Simulation summary

| formula | method | distance to the closest Ru atom at the energetically most favorable site [Å] | height above the topmost atom of the clean surface at the most stable adsorption site [Å] | Bader charge q in the most favorable site [e] | adatom local spin magnetic moment, magnitude, by Hirshfeld analysis at the energetically most favorable site [μB] | energy of the hcp hollow relative to the fcc hollow [eV] |
|---|---|---|---|---|---|---|
| homoepitaxial Ru adatom on Ru(0001) under 3% biaxial tensile strain | r2SCAN+rVV10 | 2.36 | 1.58 | -0.06 | 0.54 | -0.318 |